formula & space group & functional & calculated energy gap [eV] \\
\hline
SiSn & Cm & HSEsol & 0.34 \\